DD-PBE0 on HSE06 geometries predicts that a Sr–W defect pair (Sr_Hf–W_Hf) in monoclinic HfO2 (P21/c, #14) (charge +1, spin 1/2, about C1 symmetry, nucleus: W with 7 O at 1.80 to 2.24 Å, part of the defect, 3.87 Å from the atom with the most spin) (remark: transition-metal guests' couplings missed their lab check; this charge is never the stable one; the isotropic part lacks core polarization) has an axial hyperfine parameter b for ¹⁸³W (with A∥ = a + 2b) of 0.04 MHz.
DD-PBE0 on HSE06 geometries predicts that W on C's site in C (Fd-3m) (charge -1, spin 1/2, about D2d symmetry, nucleus: W with 12 C at 1.86 to 2.60 Å, part of the defect and with the most spin) (remark: transition-metal guests' couplings missed their lab check; the orbital term is left out, and may be large; the isotropic part lacks core polarization) has an axial hyperfine parameter b for ¹⁸³W (with A∥ = a + 2b) of 22.5 MHz.
r²SCAN on HSE06 geometries predicts that a La–W defect pair (La_Hf–W_Hf) in ordered Hf0.5Zr0.5O2 (Pc, #7) (polar orthorhombic phase, Hf and Zr in alternate (001) planes, charge -1, spin 1, about C1 symmetry, nucleus: W with 7 O at 2.02 to 2.19 Å, part of the defect and with the most spin) (remark: transition-metal guests' couplings missed their lab check; the orbital term is left out, and may be large; the isotropic part lacks core polarization; in a test radical the isotropic part was over 25% off the all-electron value) has an axial hyperfine parameter b for ¹⁸³W (with A∥ = a + 2b) of 6.89 MHz.